Computed values

Formula & System & Method & Remark & Areal number density of film Al to electrode Nb contacts [per nm²] & Minimum distance between Al in the film and Nb in the electrode [Å] & Mean separation of film Al and electrode Nb atoms in contact across the interface [Å] & Areal number density of film Y to electrode Nb contacts [per nm²] & Minimum distance between Y in the film and Nb in the electrode [Å] & Mean separation of film Y and electrode Nb atoms in contact across the interface [Å] \\
\hline
short-circuited NbN(111)/Al$_{0.75}$Y$_{0.25}$N(0001)/NbN(111) capacitor with a wurtzite film and N-terminated electrodes & 8-cation-layer film, minority cations ordered in zigzag chains, rocksalt NbN electrodes strained to the film lattice, monodomain with sharp interfaces, at the contact where P points away from the electrode & r2SCAN+rVV10 & not checked against measurements; the electrode is strained by up to 7.4%; an electrode reconstructed; the film reconstructed here & 16.1 & 2.81 & 3.12 & 21.5 & 3.58 & 3.94 \\